| Crystal | Symmetry | Case | Method | Remark | Surface energy [J/m2] |
|---|---|---|---|---|---|
| BiTeSe3 | P2_1/m | (111) face | r2SCAN+rVV10 | perhaps lowered by a distortion | 0.19 |
| orthorhombic nickel germanide | - | (111) face, spin-paired calculation | r²SCAN | - | 1.43 |